TiMo4Ge3 (I4/mmm) by RPA@r2SCAN => formation energy -0.02 eV/atom
Zn8Ge (I4/mmm) by r2SCAN+rVV10 => formation energy 0.10 eV/atom
InAu2SnBi (C2/m) by GGA-PBEsol => formation energy -0.13 eV/atom
Ir3Cu7 (Cm) by r2SCAN meta-GGA (remark: doubtful: it includes the strain energy of another functional's geometry) => formation energy 0.09 eV/atom
ZnIn2Se4 (P-42m) by DFT-LDA => formation energy -0.55 eV/atom
Ti2PtAl3 (R-3m) by RPA@r2SCAN => formation energy -0.67 eV/atom
FeAg3C6N6 (P-31m) by WC (remark: doubtful: it includes the strain energy of another functional's geometry) => formation energy 0.47 eV/atom
Ti2CoIrGe2 (Pmc21) by DFT-LDA => formation energy -0.73 eV/atom
Ba8Cu3Pd3Zn2 (P1) by r2SCAN meta-GGA => formation energy -0.27 eV/atom
MgZn3Se4 (P-43m) by GGA-PBEsol => formation energy -0.79 eV/atom
GeCO4 (I-4) by SevenNet-l3i5 (machine-learned potential) => formation energy -1.28 eV/atom
As2SeSBr2 (Pm) by r2SCAN+D3(BJ) => formation energy -0.39 eV/atom
MgRhCo2C (P4/mmm) by GGA-PBEsol => formation energy -0.16 eV/atom
La2IrIn8 (P4/mmm) by GGA-PBEsol => formation energy -0.47 eV/atom
Ba3Hg4Ge2 (C2/m) by GGA-PBEsol => formation energy -0.56 eV/atom
Ni2Ir4GaAl (P4/mmm) by r2SCAN+rVV10 (remark: doubtful) => formation energy -0.32 eV/atom